At the PBEsol + Boltzmann transport with a constant mean free path level, orthorhombic Sc3OsC4 (Immm) (r2SCAN-relaxed structure, a < b < c) (remark: the same calculation in r2SCAN missed its lab check; the mean Hall coefficient's sign depends on the scattering that is assumed; so anisotropic that a polycrystal's value can lie far from the mean) shows an ordinary weak-field Hall coefficient at 295 K (negative if electron-like) (field along a) of -0.192 ×10⁻¹⁰ m³/C, an ordinary weak-field Hall coefficient at 295 K (negative if electron-like) (field along b) of -1.84 ×10⁻¹⁰ m³/C, an ordinary weak-field Hall coefficient at 295 K (negative if electron-like) (field along c) of -1.33 ×10⁻¹⁰ m³/C and an ordinary weak-field Hall coefficient at 295 K (negative if electron-like) (averaged over directions) of -1.12 ×10⁻¹⁰ m³/C.
At the PBEsol + Boltzmann transport with a constant relaxation time level, hexagonal YRhSn (P-62m) (cell and coordinates from the r²SCAN meta-GGA) (remark: the same calculation in r2SCAN missed its lab check on Hall coefficients for a constant mean free path; a component's sign depends on the scattering that is assumed; so anisotropic that a polycrystal's value can lie far from the mean) shows an ordinary weak-field Hall coefficient at 295 K (negative if electron-like) (field along a) of 1.06 ×10⁻¹⁰ m³/C, an ordinary weak-field Hall coefficient at 295 K (negative if electron-like) (field along c) of 13.3 ×10⁻¹⁰ m³/C and an ordinary weak-field Hall coefficient at 295 K (negative if electron-like) (averaged over directions) of 5.14 ×10⁻¹⁰ m³/C.
At the LAK + Boltzmann transport with a constant relaxation time level, Fe3C-type Pd3Si (structure optimized with r2SCAN, axes chosen so that b > a > c) (remark: the same calculation in r2SCAN missed its lab check on Hall coefficients for a constant mean free path) shows an ordinary weak-field Hall coefficient at 295 K (negative if electron-like) (field along a) of 12.7 ×10⁻¹⁰ m³/C, an ordinary weak-field Hall coefficient at 295 K (negative if electron-like) (field along b) of -10.2 ×10⁻¹⁰ m³/C, an ordinary weak-field Hall coefficient at 295 K (negative if electron-like) (field along c) of 9.22 ×10⁻¹⁰ m³/C and an ordinary weak-field Hall coefficient at 295 K (negative if electron-like) (averaged over directions) of 3.92 ×10⁻¹⁰ m³/C.
According to RPBE + Boltzmann transport with electron-phonon scattering, hexagonal niobium diboride (remark: the same calculation in r2SCAN missed its lab check on Hall coefficients for a constant mean free path) has an ordinary weak-field Hall coefficient at 295 K (negative if electron-like) (field along a) of -1.10 ×10⁻¹⁰ m³/C, an ordinary weak-field Hall coefficient at 295 K (negative if electron-like) (field along c) of -0.631 ×10⁻¹⁰ m³/C, an ordinary weak-field Hall coefficient at 295 K (negative if electron-like) (averaged over directions) of -0.945 ×10⁻¹⁰ m³/C and a phonon-limited Hall mobility at 295 K (from the means over directions) of 9.6 cm²/(V s).
According to r2SCAN + spin-orbit coupling + Boltzmann transport with a constant mean free path, tetragonal BaCu8As4 (I4/m) (cell and coordinates from the r²SCAN meta-GGA) (remark: the same calculation in r2SCAN missed its lab check; so anisotropic that a polycrystal's value can lie far from the mean) has an ordinary weak-field Hall coefficient at 295 K (negative if electron-like) (field along a) of 4.30 ×10⁻¹⁰ m³/C, an ordinary weak-field Hall coefficient at 295 K (negative if electron-like) (field along c) of 3.94 ×10⁻¹⁰ m³/C and an ordinary weak-field Hall coefficient at 295 K (negative if electron-like) (averaged over directions) of 4.18 ×10⁻¹⁰ m³/C.
According to LAK + Boltzmann transport with a constant mean free path, orthorhombic La4C2Cl5 (Immm) (r2SCAN-relaxed structure, a < b < c) (remark: the same calculation in r2SCAN missed its lab check; without dispersion, so weakly bound layers or chains may lie too far apart; a component's sign depends on the scattering that is assumed; may not be converged; so anisotropic that a polycrystal's value can lie far from the mean; numerically unsure, as it hardly conducts in one direction) has an ordinary weak-field Hall coefficient at 295 K (negative if electron-like) (field along a) of 3.68 ×10⁻¹⁰ m³/C, an ordinary weak-field Hall coefficient at 295 K (negative if electron-like) (field along b) of -24.0 ×10⁻¹⁰ m³/C, an ordinary weak-field Hall coefficient at 295 K (negative if electron-like) (field along c) of -9.09 ×10⁻¹⁰ m³/C and an ordinary weak-field Hall coefficient at 295 K (negative if electron-like) (averaged over directions) of -9.80 ×10⁻¹⁰ m³/C.
At the r2SCAN + Boltzmann transport with a constant mean free path level, cubic Lu4Ru7Ge6 (Im-3m) (cell and coordinates from the r²SCAN meta-GGA) (remark: this method missed its lab check; the mean Hall coefficient's sign depends on the scattering that is assumed; the bands' parts of the mean Hall coefficient nearly cancel, so unequal scattering could change even its sign) shows an ordinary weak-field Hall coefficient at 295 K (negative if electron-like) of 1.19 ×10⁻¹⁰ m³/C.
At the LAK + Boltzmann transport with a constant mean free path level, ScPdSn (P-62c) (r2SCAN structure) (remark: the same calculation in r2SCAN missed its lab check; a component's sign depends on the scattering that is assumed; so anisotropic that a polycrystal's value can lie far from the mean) shows an ordinary weak-field Hall coefficient at 295 K (negative if electron-like) (field along a) of 0.690 ×10⁻¹⁰ m³/C, an ordinary weak-field Hall coefficient at 295 K (negative if electron-like) (field along c) of -0.571 ×10⁻¹⁰ m³/C and an ordinary weak-field Hall coefficient at 295 K (negative if electron-like) (averaged over directions) of 0.270 ×10⁻¹⁰ m³/C.
At the r2SCAN + Boltzmann transport with a constant relaxation time level, tetragonal SrRu2As2 (I4/mmm) (cell and coordinates from the r²SCAN meta-GGA) (remark: this method missed its lab check on Hall coefficients for a constant mean free path; the mean Hall coefficient's sign depends on the scattering that is assumed) shows an ordinary weak-field Hall coefficient at 295 K (negative if electron-like) (field along a) of 4.67 ×10⁻¹⁰ m³/C, an ordinary weak-field Hall coefficient at 295 K (negative if electron-like) (field along c) of -10.0 ×10⁻¹⁰ m³/C and an ordinary weak-field Hall coefficient at 295 K (negative if electron-like) (averaged over directions) of -0.233 ×10⁻¹⁰ m³/C.
At the LAK + Boltzmann transport with a constant mean free path level, YB4 (P4/mbm) (r2SCAN structure) (remark: the same calculation in r2SCAN missed its lab check; so anisotropic that a polycrystal's value can lie far from the mean) shows an ordinary weak-field Hall coefficient at 295 K (negative if electron-like) (field along a) of -1.04 ×10⁻¹⁰ m³/C, an ordinary weak-field Hall coefficient at 295 K (negative if electron-like) (field along c) of -16.6 ×10⁻¹⁰ m³/C and an ordinary weak-field Hall coefficient at 295 K (negative if electron-like) (averaged over directions) of -6.23 ×10⁻¹⁰ m³/C.
At the r2SCAN + Boltzmann transport with a constant relaxation time level, tetragonal Sr3Hg2 (P4/mbm) (cell and coordinates from the r²SCAN meta-GGA) (remark: this method missed its lab check on Hall coefficients for a constant mean free path; a lower, magnetic state may exist; the mean Hall coefficient's sign depends on the scattering that is assumed) shows an ordinary weak-field Hall coefficient at 295 K (negative if electron-like) (field along a) of 0.394 ×10⁻¹⁰ m³/C, an ordinary weak-field Hall coefficient at 295 K (negative if electron-like) (field along c) of 1.45 ×10⁻¹⁰ m³/C and an ordinary weak-field Hall coefficient at 295 K (negative if electron-like) (averaged over directions) of 0.746 ×10⁻¹⁰ m³/C.
At the PBEsol + Boltzmann transport with a constant mean free path level, tetragonal BaIr2P2 (I4/mmm) (cell and coordinates from the r²SCAN meta-GGA) (remark: the same calculation in r2SCAN missed its lab check; a component's sign depends on the scattering that is assumed) shows an ordinary weak-field Hall coefficient at 295 K (negative if electron-like) (field along a) of -1.05 ×10⁻¹⁰ m³/C, an ordinary weak-field Hall coefficient at 295 K (negative if electron-like) (field along c) of 0.608 ×10⁻¹⁰ m³/C and an ordinary weak-field Hall coefficient at 295 K (negative if electron-like) (averaged over directions) of -0.497 ×10⁻¹⁰ m³/C.
According to LAK + Boltzmann transport with a constant mean free path, Y3PbC (Pm-3m) (r2SCAN structure) (remark: the same calculation in r2SCAN missed its lab check) has an ordinary weak-field Hall coefficient at 295 K (negative if electron-like) of -7.73 ×10⁻¹⁰ m³/C.
At the r2SCAN + Boltzmann transport with a constant relaxation time level, D022 niobium trialuminide (cell and coordinates from the r²SCAN meta-GGA) (remark: this method missed its lab check on Hall coefficients for a constant mean free path; the mean Hall coefficient's sign depends on the scattering that is assumed) shows an ordinary weak-field Hall coefficient at 295 K (negative if electron-like) (field along a) of -68.1 ×10⁻¹⁰ m³/C, an ordinary weak-field Hall coefficient at 295 K (negative if electron-like) (field along c) of 44.1 ×10⁻¹⁰ m³/C and an ordinary weak-field Hall coefficient at 295 K (negative if electron-like) (averaged over directions) of -30.7 ×10⁻¹⁰ m³/C.
At the HSE06 + Boltzmann transport with a constant relaxation time level, hexagonal Zr5Ge3 (P63/mcm) (cell and coordinates from the r²SCAN meta-GGA) (remark: the same calculation in r2SCAN missed its lab check on Hall coefficients for a constant mean free path) shows an ordinary weak-field Hall coefficient at 295 K (negative if electron-like) (field along a) of 1.45 ×10⁻¹⁰ m³/C, an ordinary weak-field Hall coefficient at 295 K (negative if electron-like) (field along c) of 15.5 ×10⁻¹⁰ m³/C and an ordinary weak-field Hall coefficient at 295 K (negative if electron-like) (averaged over directions) of 6.12 ×10⁻¹⁰ m³/C.
According to PBEsol + Boltzmann transport with a constant mean free path, cubic LuIr2 (Fd-3m) (cell and coordinates from the r²SCAN meta-GGA) (remark: the same calculation in r2SCAN missed its lab check; the mean Hall coefficient's sign depends on the scattering that is assumed) has an ordinary weak-field Hall coefficient at 295 K (negative if electron-like) of 3.67 ×10⁻¹⁰ m³/C.
According to PBEsol + Boltzmann transport with a constant relaxation time, rhombohedral Mo3S3Br (R-3) (cell and coordinates from the r²SCAN meta-GGA) (remark: the same calculation in r2SCAN missed its lab check on Hall coefficients for a constant mean free path; a component's sign depends on the scattering that is assumed) has an ordinary weak-field Hall coefficient at 295 K (negative if electron-like) (field along a) of 3.93 ×10⁻¹⁰ m³/C, an ordinary weak-field Hall coefficient at 295 K (negative if electron-like) (field along c) of 2.55 ×10⁻¹⁰ m³/C and an ordinary weak-field Hall coefficient at 295 K (negative if electron-like) (averaged over directions) of 3.47 ×10⁻¹⁰ m³/C.
At the r2SCAN + spin-orbit coupling + Boltzmann transport with a constant relaxation time level, CsCl-type PdAl (cell and coordinates from the r²SCAN meta-GGA) (remark: the same calculation in r2SCAN missed its lab check on Hall coefficients for a constant mean free path) shows an ordinary weak-field Hall coefficient at 295 K (negative if electron-like) of 0.459 ×10⁻¹⁰ m³/C.
At the LAK + Boltzmann transport with a constant mean free path level, orthorhombic La2CuGe6 (Amm2) (r²SCAN meta-GGA geometry, axes labelled c, a, b from longest to shortest) (remark: the same calculation in r2SCAN missed its lab check; so anisotropic that a polycrystal's value can lie far from the mean) shows an ordinary weak-field Hall coefficient at 295 K (negative if electron-like) (field along a) of 9.26 ×10⁻¹⁰ m³/C, an ordinary weak-field Hall coefficient at 295 K (negative if electron-like) (field along b) of 13.3 ×10⁻¹⁰ m³/C, an ordinary weak-field Hall coefficient at 295 K (negative if electron-like) (field along c) of 8.37 ×10⁻¹⁰ m³/C and an ordinary weak-field Hall coefficient at 295 K (negative if electron-like) (averaged over directions) of 10.3 ×10⁻¹⁰ m³/C.
At the HSE06 + Boltzmann transport with a constant mean free path level, Na2In (C2221) (r2SCAN structure, axes a < c < b) (remark: the same calculation in r2SCAN missed its lab check; its Fermi surface is small, so slight doping could change this greatly) shows an ordinary weak-field Hall coefficient at 295 K (negative if electron-like) (field along a) of -95.8 ×10⁻¹⁰ m³/C, an ordinary weak-field Hall coefficient at 295 K (negative if electron-like) (field along b) of -233 ×10⁻¹⁰ m³/C, an ordinary weak-field Hall coefficient at 295 K (negative if electron-like) (field along c) of -369 ×10⁻¹⁰ m³/C and an ordinary weak-field Hall coefficient at 295 K (negative if electron-like) (averaged over directions) of -233 ×10⁻¹⁰ m³/C.
At the r2SCAN + Boltzmann transport with a constant relaxation time level, rhombohedral Mo3S4 (R-3) (cell and coordinates from the r²SCAN meta-GGA) (remark: this method missed its lab check on Hall coefficients for a constant mean free path; the mean Hall coefficient's sign depends on the scattering that is assumed) shows an ordinary weak-field Hall coefficient at 295 K (negative if electron-like) (field along a) of -2.89 ×10⁻¹⁰ m³/C, an ordinary weak-field Hall coefficient at 295 K (negative if electron-like) (field along c) of 12.2 ×10⁻¹⁰ m³/C and an ordinary weak-field Hall coefficient at 295 K (negative if electron-like) (averaged over directions) of 2.13 ×10⁻¹⁰ m³/C.
At the r2SCAN + spin-orbit coupling + Boltzmann transport with a constant mean free path level, orthorhombic Rb2LaNb2O7 (Cmcm) (r2SCAN-relaxed structure, c < b < a) (remark: the same calculation in r2SCAN missed its lab check; the mean Hall coefficient's sign depends on the scattering that is assumed; may not be converged; so anisotropic that a polycrystal's value can lie far from the mean; numerically unsure, as it hardly conducts in one direction) shows an ordinary weak-field Hall coefficient at 295 K (negative if electron-like) (field along a) of -11.4 ×10⁻¹⁰ m³/C, an ordinary weak-field Hall coefficient at 295 K (negative if electron-like) (field along b) of -27.8 ×10⁻¹⁰ m³/C, an ordinary weak-field Hall coefficient at 295 K (negative if electron-like) (field along c) of -25.4 ×10⁻¹⁰ m³/C and an ordinary weak-field Hall coefficient at 295 K (negative if electron-like) (averaged over directions) of -21.5 ×10⁻¹⁰ m³/C.
According to HSE06 + Boltzmann transport with a constant mean free path, hexagonal KSn2 (P63/mmc) (cell and coordinates from the r²SCAN meta-GGA) (remark: the same calculation in r2SCAN missed its lab check) has an ordinary weak-field Hall coefficient at 295 K (negative if electron-like) (field along a) of -0.052 ×10⁻¹⁰ m³/C, an ordinary weak-field Hall coefficient at 295 K (negative if electron-like) (field along c) of -4.35 ×10⁻¹⁰ m³/C and an ordinary weak-field Hall coefficient at 295 K (negative if electron-like) (averaged over directions) of -1.49 ×10⁻¹⁰ m³/C.
At the LAK + Boltzmann transport with a constant mean free path level, 1T-tantalum carbosulfide (cell and coordinates from the r²SCAN meta-GGA) (remark: the same calculation in r2SCAN missed its lab check; without dispersion, so weakly bound layers or chains may lie too far apart; the mean Hall coefficient's sign depends on the scattering that is assumed; so anisotropic that a polycrystal's value can lie far from the mean; numerically unsure, as it hardly conducts in one direction) shows an ordinary weak-field Hall coefficient at 295 K (negative if electron-like) (field along a) of -3.18 ×10⁻¹⁰ m³/C, an ordinary weak-field Hall coefficient at 295 K (negative if electron-like) (field along c) of -1.96 ×10⁻¹⁰ m³/C and an ordinary weak-field Hall coefficient at 295 K (negative if electron-like) (averaged over directions) of -2.77 ×10⁻¹⁰ m³/C.